DFT results

monoclinic ZrO₂, Y substituting for Zr adjacent to Cl substituting for O, charge -1, spin 1/2, on the O site with 3 Zr at a mean 2.09 Å, about C1 symmetry, nucleus: Cl with 2 Zr at 2.44 to 2.46 Å, 3 O at 2.62 to 2.75 Å and 1 Y at 2.67 Å, part of the defect, 2.46 Å from the atom with the most spin by DD-PBE0 on HSE06 geometries (remark: the sign means little, as η is near 1) -> quadrupole coupling eQVzz/h of ³⁵Cl -11.2 MHz